Simulation summary

HCl adsorbed on Si(111), with one OH on each top Si atom, coverage 0.87 per nm², intact | RPA+rSE@PBEsol//r2SCAN+rVV10 (remark: not checked against measurements; partly dissociated, with a bond stretched by over 18%; an idealized termination) | adsorption energy (negative if bound): -0.40 eV